Computed values

| formula | symmetry | system | theory | result |
|---|---|---|---|---|
| trigonal CdHgZnSe3 | #156 | - | MACE-MPA-0 (machine-learned potential) | elastic constant C44 12.84 GPa; Poisson's ratio (Hill average) 0.346; longitudinal speed of sound in a polycrystal 3.232 km/s; transverse speed of sound in a polycrystal 1.567 km/s; elastic Debye temperature 172.3 K |
| rhombohedral PbGe3S2Te2 | #166 | - | MACE-MPA-0 (machine-learned potential) | elastic constant C44 27.74 GPa; Poisson's ratio (Hill average) 0.340; longitudinal speed of sound in a polycrystal 3.534 km/s; transverse speed of sound in a polycrystal 1.741 km/s; elastic Debye temperature 198.1 K |
| CoPtGeSi3 | R3m | - | MACE-MPA-0 (machine-learned potential) | elastic constant C44 44.01 GPa; Poisson's ratio (Hill average) 0.377; longitudinal speed of sound in a polycrystal 5.309 km/s; transverse speed of sound in a polycrystal 2.356 km/s; elastic Debye temperature 319.8 K |
| tetragonal CaZn3In | #107 | - | MACE-MPA-0 (machine-learned potential) | elastic constant C44 21.76 GPa; Poisson's ratio (Hill average) 0.343; longitudinal speed of sound in a polycrystal 3.447 km/s; transverse speed of sound in a polycrystal 1.687 km/s; elastic Debye temperature 203.2 K |
| rhombohedral Zr3NbC2N2 | #166 | - | PET-MAD-S 1.6 (machine-learned potential) | elastic constant C44 177.3 GPa; Poisson's ratio (Hill average) 0.223; longitudinal speed of sound in a polycrystal 7.847 km/s; transverse speed of sound in a polycrystal 4.686 km/s; elastic Debye temperature 671.2 K |
| Rh4NiPtZn6 | I4/mmm | - | MACE-MPA-0 (machine-learned potential) | elastic constant C44 91.84 GPa; Poisson's ratio (Hill average) 0.325; longitudinal speed of sound in a polycrystal 4.738 km/s; transverse speed of sound in a polycrystal 2.413 km/s; elastic Debye temperature 336.4 K |
| hexagonal CeNiPb | #194 | - | PET-OMat-S (machine-learned potential) | elastic constant C44 41.44 GPa; Poisson's ratio (Hill average) 0.373 |
| trigonal BaAl2Sn2O8 | #147 | - | rigid-ion Morse (force field) | elastic constant C44 21.19 GPa; Poisson's ratio (Hill average) 0.329; longitudinal speed of sound in a polycrystal 4.790 km/s; transverse speed of sound in a polycrystal 2.419 km/s; elastic Debye temperature 313.4 K |
| tetragonal Ti3MnPd4 | #123 | - | PET-OMat-S (machine-learned potential) | elastic constant C44 38.54 GPa; Poisson's ratio (Hill average) 0.393; longitudinal speed of sound in a polycrystal 4.870 km/s; transverse speed of sound in a polycrystal 2.047 km/s; elastic Debye temperature 279.1 K |
| tetragonal barium titanium sulfide | #99 | - | GGA-PBEsol | elastic constant C44 37.77 GPa; Poisson's ratio (Hill average) 0.275; longitudinal speed of sound in a polycrystal 5.256 km/s; transverse speed of sound in a polycrystal 2.927 km/s; elastic Debye temperature 348.5 K |
| tetragonal Fr2NiH4 | #139 | - | PET-MAD-S 1.6 (machine-learned potential) | elastic constant C44 5.07 GPa; Poisson's ratio (Hill average) 0.286; longitudinal speed of sound in a polycrystal 2.160 km/s; transverse speed of sound in a polycrystal 1.182 km/s; elastic Debye temperature 133.5 K |
| Cd2ZnS2Te | P3m1 | - | DFT-LDA | elastic constant C44 15.26 GPa; Poisson's ratio (Hill average) 0.380; longitudinal speed of sound in a polycrystal 4.135 km/s; transverse speed of sound in a polycrystal 1.820 km/s; elastic Debye temperature 210.5 K |
| tetragonal NbCo4Al3 | #139 | - | SevenNet-l3i5 (machine-learned potential) | elastic constant C44 91.63 GPa; Poisson's ratio (Hill average) 0.358; longitudinal speed of sound in a polycrystal 6.316 km/s; transverse speed of sound in a polycrystal 2.970 km/s; elastic Debye temperature 428.8 K |
| cubic ScCu | #221 | fixed ScAg cell | r²SCAN | elastic constant C44 30.77 GPa; Poisson's ratio (Hill average) 0.243; longitudinal speed of sound in a polycrystal 4.328 km/s; transverse speed of sound in a polycrystal 2.522 km/s; elastic Debye temperature 307.0 K |
| Ti2MoIr2CoAl2 | P-4m2 | - | MACE-MPA-0 (machine-learned potential) | elastic constant C44 109.6 GPa; Poisson's ratio (Hill average) 0.308; longitudinal speed of sound in a polycrystal 5.879 km/s; transverse speed of sound in a polycrystal 3.096 km/s; elastic Debye temperature 425.6 K |
| Hf3VNi4 | P4/mmm | - | MACE-MPA-0 (machine-learned potential) | elastic constant C44 47.75 GPa; Poisson's ratio (Hill average) 0.377; longitudinal speed of sound in a polycrystal 4.135 km/s; transverse speed of sound in a polycrystal 1.838 km/s; elastic Debye temperature 249.6 K |